DFT results

| Compound | Space group | System | Theory | Result |
|---|---|---|---|---|
| LiNbO3-type zinc metagermanate | - | under biaxial strain of -0.8% in the (11-20) plane | LDA | calculated direct gap E$_g$,dir 1.812 eV |
| Hf2OsPdP2 | P-4m2 | - | TPSS | near-Fermi-level density of states (DOS, window half-width ≈ 0.2 eV) 0.025 states/eV per atom |
| Ba2AlGaSn2H2 | P3m1 | - | GGA-PBEsol | enthalpy of formation -0.6 eV/atom |
| C$_{13}$H$_{16}$Ru | P2$_1$2$_1$2$_1$ | at a pressure of 2 GPa | rVV10 | average electron effective mass 3.47 m0 |